- Al1 In2 P2 Sb1 in I4mm, #107: DFT (PBE) D(E) averaged from about 0.2 eV below to about 0.2 eV above EF 0.337 states/eV per atom
- Co3 Fe1 Ni3 Pt1 in P4mm, #99: PET-OMat-S (machine-learned potential) formation enthalpy -0.05 eV/atom
- diarsenic trisulfide, sheet, -1% in-plane uniaxial strain perpendicular to the shortest lattice vector: DFT (PBEsol) lattice parameter a 5.880 angstrom, unit cell dimension b 8.432 angstrom, average nearest-neighbor distance 2.270 angstrom, height difference Δz between the highest and lowest atoms 2.557 angstrom, shortest S–neighbor distance in the first coordination shell 2.267 angstrom, distance from sulfur to the furthest atom in its first coordination sphere 2.294 angstrom
- La1 O6 Ti2 Y1 in R32, #155, under 8 GPa: DFT (PBE) net magnetic moment μ 0.19 μB per atom
- Mo3 N4 Nb1 in P-6m2, #187: DFT (r2SCAN) lattice parameter a 2.875 angstrom, lattice parameter c 11.43 angstrom, density ρ 8.861 g cm⁻³, average nearest-neighbor distance 2.172 angstrom, shortest N–neighbor distance in the first coordination shell 2.140 angstrom, distance from nitrogen to the furthest atom in its first coordination sphere 2.238 angstrom
- Y2NClI2 in P-4m2: SevenNet-l3i5 (machine-learned potential) V/N 26.2 Å³/atom
- Ba1 Nb1 O4 Sr1 in I4mm, #107: MACE-MPA-0 (machine-learned potential) formation enthalpy -2.85 eV/atom
- tungsten(IV) sulfide in Fd-3m, #227: TPSS calculated bandgap 0.00 eV [observed: WS2 (phase not stated): band gap 1.35 eV (298 K, bulk)]